Computed values

Within r²SCAN+rVV10 with HSE06 band edges, GaF3 (0001) (R-3c) covered by Ru5Si3 (100) (Pbam) (remark: this method failed a lab check: a barrier's change between two metals on one substrate) is found to have an Ec − EF at the interface of 2.15 eV and an EF − Ev at the interface of 5.61 eV.
Within r²SCAN+rVV10, WTeO6 (R-3) is found to have a bulk modulus B0 of 87 GPa.
the NbN (10-10) (P-6m2)/NdAlO3 (11-20) (R-3c) interface was studied in r²SCAN+rVV10, where its shortest nearest-neighbour distance across the interface equals 2.10 Å and its interface dipole Δ equals 0.521 eV.
GaAs0.375Sb0.625/AlAs on In0.17Ga0.83As(110) was studied in HSE06 + SOC, where its conduction band offset Ec(AlAs) − Ec(GaAs0.375Sb0.625) equals 0.0605 eV, its valence band offset Ev(GaAs0.375Sb0.625) − Ev(AlAs) equals 1.32 eV, its calculated energy gap of GaAs0.375Sb0.625 equals 0.574 eV and its calculated energy gap of AlAs equals 1.95 eV.
the CsCl (110) (Pm-3m)/Na2Te (110) (Fm-3m) heterojunction was studied in r²SCAN+rVV10 with HSE06 band edges, where its valence band offset Ev(CsCl) − Ev(Na2Te) equals -2.72 eV and its conduction band offset Ec(CsCl) − Ec(Na2Te) equals 1.14 eV.
Within HSE06 + SOC, the SiGe (81.25% Ge)/Si interface on a (001) Si0.875Ge0.125 substrate is found to have a conduction band offset Ec(Si) − Ec(Si0.1875Ge0.8125) of -0.375 eV, a valence band offset Ev(Si0.1875Ge0.8125) − Ev(Si) of 0.791 eV, a calculated energy gap of Si0.1875Ge0.8125 of 0.631 eV and a calculated energy gap of Si of 1.05 eV.
the (141) PTi3 surface (I-4) was studied in r²SCAN, where its E_surf equals 2.2 J m⁻².
Within HSE06 + SOC, Si/Ge on Si0.75Ge0.25(001) is found to have a conduction band offset Ec(Ge) − Ec(Si) of 0.548 eV, a valence band offset Ev(Si) − Ev(Ge) of -0.926 eV, a calculated energy gap of Si of 0.961 eV and a calculated energy gap of Ge of 0.583 eV. In experiments on the interface of Si with Ge, the conduction band offset is 0.24 eV (in size, 298 K, n-Ge on p-Si heterojunction, capacitance-voltage) and the valence band offset is 0.4 eV (Ge's edge is the higher, (111) face, approximate, Ge deposited on Si(111) 7x7, photoemission).
Within r²SCAN+rVV10 with HSE06 band edges, the Li2S (111) (Fm-3m)/GaP (111)B (F-43m) heterojunction, coincidence cell 2 is found to have a valence band offset Ev(Li2S) − Ev(GaP) of -2.07 eV and a conduction band offset Ec(Li2S) − Ec(GaP) of 0.0393 eV.
BeIn4Ga2F8 (I-4m2) was studied in r²SCAN+rVV10, where its ρ_calc equals 4.34 g cm⁻³, its ΔE vs. competing phases equals 169 meV atom⁻¹ and its crystal binding energy relative to isolated atoms equals 3.95 eV per atom.
the (11-20) WC-type zirconium monotelluride surface was studied in r²SCAN, where its WF equals 3.6 eV.
Within r²SCAN+rVV10, the Ti9Se2 (010) (Pbam)/RuAl (100) (Pm-3m) interface is found to have a W_sep of 4.77 J m⁻², a shortest nearest-neighbour distance across the interface of 2.33 Å and a work function difference (Ti9Se2 minus RuAl) of -0.446 eV.